adsorbed F atom on free-standing monolayer 2H-MoS₂ under 2% biaxial compressive strain
functional: HSE
remark: such sites, shapes and spins missed their lab check
F height above the top atomic layer in charge state 0: 1.69 Å
Bader charge of the F atom in charge state 0: -0.55 e
total magnetic moment (spin only) in charge state -1: 0.0 μ_B
d(F–S) to the nearest neighbour at q = -1: 2.46 Å
F height above the top atomic layer in charge state -1: 1.72 Å
Bader charge of the F atom in charge state -1: -0.75 e

an adatom of F on free-standing monolayer SnSe (puckered)
functional: HSE
remark: such sites, shapes and spins missed their lab check
F height above the top atomic layer in charge state 0: 1.91 Å
Bader charge of the F atom in charge state 0: -0.75 e
total magnetic moment (spin only) in charge state -1: 0.0 μ_B
d(F–Sn) to the nearest neighbour at q = -1: 1.99 Å
F height above the top atomic layer in charge state -1: 2.38 Å
Bader charge of the F atom in charge state -1: -0.79 e